First-principles data

antipolar orthorhombic (Pbca) HfO2 with Mg on 3.12% of the cation sites and Mo on 3.12% of the cation sites, stress-free, one quasi-random Hf30MgMoO64 cell / DFT (LDA) (remark: not checked against measurements) / pseudocubic short-axis length 4.941 angstrom / length of the middle pseudocubic axis 4.996 angstrom / long-axis lattice parameter of the pseudocubic cell 5.166 angstrom
rearranged form of fluorinated wurtzite ZnO(10-10), with F, recoil ejection of F from the surface, T = 0 K, cell area A = 1.34 nm², E_recoil = 7.238 eV, outward and ⊥ surface, F bound to 3 substrate Zn atoms, height −1.93 Å relative to the topmost atom, single trajectory / r²SCAN molecular dynamics / vertical rise Δz of F at 64.09 fs 3.54 angstrom / vertical rise Δz of F at 81.53 fs 4.06 angstrom
gaseous SbEt2, name: diethylantimony / binary-encounter-Bethe (BEB) theory on G0W0 levels//ωB97X-D3(BJ) (remark: not checked against measurements) / position of the maximum in the electron ionisation cross-section 64 eV
A-La2O3, F-Ge pair (F_O–Ge_La), charge +1, spin 1/2, on the O site with 6 La at a mean 2.73 Å, about Cs symmetry, nucleus: Ge with 4 O at 1.88 to 1.93 Å, part of the defect and with the most spin / DFT-HSE06 (remark: this charge is never the stable one) / nuclear quadrupole coupling constant C_Q of ⁷³Ge 25.5 MHz / asymmetry parameter η 0.09 / Voronoi atomic spin population ρ 0.430 electrons / PAW-sphere s spin population of the atom 0.191 electrons / net p-electron spin within the atom's projector augmented-wave sphere 0.082 electrons / d-projected spin magnetization within the atom's PAW sphere 0.009 electrons
amorphous In-Ga mixed oxide with a molar In-to-Ga ratio of 1:5, Ga atom (bonded to 4 O at 1.83 to 1.88 Å), sample 7, generated by quenching, no defect introduced / r²SCAN with semicore states (remark: such values missed their lab check; a learned potential made the glass; the sign means little, as η is near 1) / nuclear quadrupole coupling constant C_Q of ⁷¹Ga -8.6 MHz
parallel-stacked bilayer WS2 along the AbA BcB → AbA CaC sliding path, 0.5 GPa out-of-plane compression, bottom-to-top site notation, anions capitalized / rev-vdW-DF2 (remark: not checked against measurements; this method probably binds layers somewhat too strongly) / sliding barrier ΔE 18.36 meV per unit cell / activation energy per unit area for layer sliding 2.109 meV Å⁻²
Te1 Zn1, tellurium divacancy (Vac_Te–Vac_Te), most stable configuration of each charge state / DD-r²SCAN (remark: the pair may not be bound; not checked against measurements) / min eig(P_ij), elastic dipole tensor, q = +4, E_F − E_VBM = 0 (positive for expansion) 21.2 eV / intermediate principal value of the elastic dipole tensor (positive = expansive) for charge state +4, Fermi level at the VBM 22.2 eV / highest principal component of the elastic dipole tensor, P_max (charge state +4, Fermi level at the valence band maximum, positive for expansion of the host) 22.6 eV
Al1 Rh1 [Pm-3m], He in an interstitial position, lowest-energy site, relative to He gas / PBEsol on rescaled r²SCAN geometries (remark: not checked against measurements) / solution energy E_sol excluding zero-point energy 5.35 eV / solution energy including r2SCAN zero-point energy 5.48 eV
(101)-oriented α-cristobalite SiO2 with a single-silanol surface concentration of 4.9 × 10¹⁴ cm⁻², C atom (in C12H14O3Y; bonded to H, O, 2 C and Y) of the adsorbed product of the step O-Y(MeCp)2* + O3 → O-Y(MeCp)(MeCpO3)* (earlier: Y(MeCp)3 binds at O-H and loses MeCp as MeCpH), adsorbate coverage of 0.61 per nm² / r²SCAN ΔSCF on r²SCAN+rVV10 geometries (remark: not checked against measurements; the product may have lower forms) / core-level C 1s binding-energy shift (relative to C bonded to H, 2 C and Y in gaseous Y(MeCp)3, C-C 1.41 Å, C-Y 2.72 Å) 2.28 eV / initial-state part of the C 1s shift (relative to C bonded to H, 2 C and Y in gaseous Y(MeCp)3, C-C 1.41 Å, C-Y 2.72 Å) 2.46 eV / final-state (screening) part of the C 1s shift (relative to C bonded to H, 2 C and Y in gaseous Y(MeCp)3, C-C 1.41 Å, C-Y 2.72 Å) -0.18 eV
gaseous CBr2I2, name: dibromodiiodomethane / binary-encounter-Bethe (BEB) theory on G0W0 levels//ωB97X-D3(BJ) (remark: not checked against measurements) / total electron-impact ionization cross section at 70 eV 21.2 Å² / total electron-impact ionization cross section at 100 eV 19.5 Å² / total electron-impact ionization cross section at 200 eV 14.3 Å² / total electron-impact ionization cross section at 500 eV 7.91 Å² / total electron-impact ionization cross section at 1000 eV 4.67 Å²
rutile GeO2, Al-Si pair (Al_Ge–Si_Ge), charge -1, atom: O with 1 Si at 1.76 Å, 1 Ge at 1.88 Å and 1 Al at 1.89 Å, 1.8 Å from the defect / DFT-r2SCAN / ground-state q_Bader(O) -1.51 e / O Bader charge variation ΔQ with respect to the perfect lattice -0.22 e
H-decorated B_Si near the (001) Si–SiO2 interface, z = 7.8 Å into Si, with z = 0 at interface 1 / DFT-HSE06 (remark: one site in one model) / spin-only total magnetic moment of the supercell, charge state 0 0.00 Bohr magnetons
ferroelectric LiNbO3 [R3c], substitutional Pt on the Li site / r²SCAN with HSE06 band edges (remark: such peaks were too low in GaN) / PL band maximum ħω_max for radiative capture of a VBM hole in charge state -1 1.99 eV
amorphous Ga-Zn mixed oxide with a molar Ga-to-Zn ratio of 1:5, Ga atom (bonded to 4 O; 3.32 Å from the defect) at an O vacancy holding two H (charge +2; as one H on metal and a hydroxyl; the missing O was bonded to 2 Ga and 1 Zn; nearest metals Ga at 1.7 Å, Zn at 2.0 Å, Ga at 2.9 Å, Zn at 3.0 Å and Ga at 3.3 Å) / DFT-r2SCAN (remark: such values missed their lab check; a learned potential made the glass) / nuclear quadrupole coupling constant C_Q of ⁷¹Ga -22.6 MHz / electric field gradient asymmetry parameter 0.58
Ti substituted at the W position in non-crystalline Ru46W28N26, average over sites / PBEsol on r²SCAN geometries (remark: not checked against measurements; a learned potential made the glass; only 2 sites gave a value; sites were chosen for an easy hop of the host's atom) / vacancy binding energy, E_b, with a neighbouring W vacancy (positive if attractive) -0.18 eV / E_m into a neighbouring V_W 0.69 eV / Q − Q_self for the vacancy hop, with W as the self-diffusing atom (barrier difference less binding) -0.42 eV
α-Al2O3 [R-3c], Cl-Zr pair (Cl_O–Zr_Al), charge +1, spin 1/2, about C1 symmetry, nucleus: Cl with 3 Al at 2.13 to 2.27 Å and 1 Zr at 2.39 Å, part of the defect, 2.39 Å from the atom with the most spin / PBEsol on HSE06 geometries (remark: the isotropic part lacks core polarization; in a test radical the isotropic part was over 25% off the all-electron value) / a_iso(³⁵Cl) 0.18 MHz / anisotropic HFCC b for ³⁵Cl (A∥ = a_iso + 2b) 1.17 MHz